compound; symmetry; case; method; remark; result
K₃ErSi₃O₈(OH)₂; Pnma; potassium-site vacancy, Wyckoff position 8d at (0.14, 0.02, 0.41); r²SCAN with HSE06 band edges; further charges may be stable; "unpaired electrons (charge 0) 1; unpaired electrons (charge -1) 0.00"
SrZnO2; Pnma; Li on Zn's site; r²SCAN with HSE06 band edges; further charges may be stable; "unpaired electrons (charge 0) 1; unpaired electrons (charge -1) 0.00"
InAlTe3; Cc; In vacancy; r²SCAN+rVV10 with HSE06 band edges; -; "unpaired electrons (charge 0) 1; unpaired electrons (charge -1) 0.00; unpaired electrons (charge -2) 1; unpaired electrons (charge -3) 0.00"
luzonite-type InGa₃N₄; -; carbon atom occupying a nitrogen lattice site; r²SCAN with HSE06 band edges; -; "unpaired electrons (charge 0) 1; unpaired electrons (charge -1) 0.00"
HfZrO₄ (HZO); Cmmm; aluminum atom occupying a zirconium lattice site; r²SCAN with HSE06 band edges; -; "unpaired electrons (charge +1) 0.00; unpaired electrons (charge 0) 1; unpaired electrons (charge -1) 0.00"
Zr3O3N2; Cm; O vacancy, site 2a at 0.9 0 0.55; r²SCAN with HSE06 band edges; further charges may be stable; "unpaired electrons (charge +2) 0.00; unpaired electrons (charge +1) 1; unpaired electrons (charge 0) 0.00"
Aurivillius-phase Bi₂W₂O₉; Pbcn; tungsten-site vacancy; r²SCAN with HSE06 band edges; -; "unpaired electrons (charge 0) 0.00; unpaired electrons (charge -1) 1; unpaired electrons (charge -2) 2; unpaired electrons (charge -3) 1; unpaired electrons (charge -4) 0.00; unpaired electrons (charge -6) 0.00"
Sr₂GeO₄ (strontium orthogermanate); Fddd; strontium interstitial; r²SCAN with HSE06 band edges; further charges may be stable; "unpaired electrons (charge +2) 0.00; unpaired electrons (charge +1) 1"
MgBeSn2P4; I-4; O on P's site; r²SCAN with HSE06 band edges; -; "unpaired electrons (charge +1) 0.00; unpaired electrons (charge 0) 1; unpaired electrons (charge -1) 0.00"
kappa-aluminum oxide; -; nitrogen atom occupying an oxygen lattice site, site 4a: 0.02 0.82 0.13; r²SCAN with HSE06 band edges; further charges may be stable; "unpaired electrons (charge 0) 1; unpaired electrons (charge -1) 0.00"
Cs₂Pd(N₃)₄ (cesium tetraazidopalladate(II)); P2₁/c; nitrogen-site vacancy, atomic position 4e: 0.16, 0.68, 0.63; r²SCAN with HSE06 band edges; Its formation energy is below zero at every Fermi level, so either the crystal takes up this defect in bulk, or a competing phase that would limit it isn't listed; "unpaired electrons (charge +1) 0.00; unpaired electrons (charge 0) 1; unpaired electrons (charge -1) 0.00"
defect chalcopyrite zinc gallium selenide; -; nitrogen atom occupying a selenium lattice site; r²SCAN with HSE06 band edges; further charges may be stable; "unpaired electrons (charge 0) 1; unpaired electrons (charge -1) 0.00"
beta-Si3N4; P63/m; interstitial C; r²SCAN with HSE06 band edges; -; "unpaired electrons (charge +4) 0.00; unpaired electrons (charge +3) 1; unpaired electrons (charge +2) 0.00; unpaired electrons (charge +1) 1; unpaired electrons (charge 0) 0.00; unpaired electrons (charge -1) 1"
LiBeN; P2₁/c; aluminum atom occupying a beryllium lattice site; r²SCAN with HSE06 band edges; -; "unpaired electrons (charge +1) 0.00; unpaired electrons (charge 0) 1; unpaired electrons (charge -1) 0.00"
SnS₂ (tin disulfide); Fd3̄m; nitrogen atom occupying a sulfur lattice site; r²SCAN with HSE06 band edges; -; "unpaired electrons (charge +3) 0.00; unpaired electrons (charge +2) 1; unpaired electrons (charge +1) 0.00; unpaired electrons (charge 0) 1; unpaired electrons (charge -1) 0.00"
2H-barium nickelate; P6₃/mmc; cobalt atom occupying a nickel lattice site; r²SCAN with HSE06 band edges; -; "unpaired electrons (charge +1) 2; unpaired electrons (charge 0) 1; unpaired electrons (charge -1) 0.00"
MgCd3S4; P-43m; Li on Cd's site; r²SCAN+rVV10 with HSE06 band edges; -; "unpaired electrons (charge +1) 0.00; unpaired electrons (charge 0) 1; unpaired electrons (charge -1) 0.00"
Ag2(NO3)Br; Pnma; interstitial H; r²SCAN with HSE06 band edges; By its imaginary polar vibration the perfect crystal would distort at 0 K, and these numbers are for the undistorted form; "unpaired electrons (charge +1) 0.00; unpaired electrons (charge 0) 1; unpaired electrons (charge -1) 0.00"
Ba₂YAlSe₅; P1̄; aluminum-site vacancy; r²SCAN+rVV10 with HSE06 band edges; further charges may be stable; "unpaired electrons (charge +1) 0.00; unpaired electrons (charge -1) 0.00; unpaired electrons (charge -2) 1; unpaired electrons (charge -3) 0.00"
BaAu₂SnS₄; C222₁; gold on the barium site; r²SCAN+rVV10 with HSE06 band edges; -; "unpaired electrons (charge 0) 1; unpaired electrons (charge -1) 0.00; unpaired electrons (charge -2) 1"
Ga₂Si₂O₇; P2₁/c; fluorine atom occupying an oxygen lattice site, atomic position 4e: 0.3, 0.51, 0.15; r²SCAN with HSE06 band edges; -; "unpaired electrons (charge +1) 0.00; unpaired electrons (charge 0) 1; unpaired electrons (charge -1) 0.00"
RbLiHfS₃; Cmcm; nitrogen atom occupying a sulfur lattice site, Wyckoff site 8f, x = 0, y = 0.38, z = 0.54; r²SCAN with HSE06 band edges; -; "unpaired electrons (charge +2) 1; unpaired electrons (charge +1) 0.00; unpaired electrons (charge -1) 0.00"
CdAl₄Sb₄S; R3m; indium atom occupying a cadmium lattice site; r²SCAN+rVV10 with HSE06 band edges; -; "unpaired electrons (charge +1) 0.00; unpaired electrons (charge 0) 1; unpaired electrons (charge -1) 0.00"
WMoSe₂S₂; P6̄m2; molybdenum-site vacancy; r²SCAN+rVV10 with HSE06 band edges; further charges may be stable; unpaired electrons (charge 0) 2